Calculated properties

With hybrid DFT (HSE06), we obtain for CaGe (Cmcm) (+1.5% biaxial strain in the (001) plane) (remark: doubtful) a Fermi velocity averaged over the Fermi surface of 4.074 10⁵ m/s.
With PET-MAD-S 1.6 (machine-learned potential), we obtain for NiPtPd8Bi2 (C2/m) (under 3 GPa pressure) a volume per atom of 16 Å3/atom.